Computed values

Within PBEsol on r2SCAN+rVV10 geometries, a free-standing (111) film of 5 cation layers cut from cubic P-43m HfO2 (at +3% biaxial strain, bare, held to its symmetry) (remark: not checked against measurements; keeps its phase only while its symmetry is held) is found to have a surface energy (mean of both faces, relative to the equally strained crystal) of 1.41 J/m2, an energy relative to the bulk monoclinic (P21/c) phase without strain of 618.7 meV per cation and a vacuum level at the polarization's positive face minus that at its negative face of 0.06 eV.

a free-standing (100) film of 6 cation layers cut from polar orthorhombic (Pca21) ZrO2 (polar axis c, with 1 × (O replaced by NH) on each face per 26 Å² cell) was studied in HSE06 on r2SCAN+rVV10 geometries (remark: not checked against measurements), where its surface energy (mean of both faces, relative to the crystal and free NH3 and H2O at 0 K) equals 2.04 J/m2, its energy relative to the bulk monoclinic (P21/c) phase and free NH3 and H2O at 0 K equals 608.5 meV per cation, its energy of the crystal that it was cut from relative to the bulk monoclinic (P21/c) phase equals 62.7 meV per cation and its energy change from the bare film (per O replaced by NH, taking up NH3 and giving off H2O, negative if favorable) equals 1.069 eV.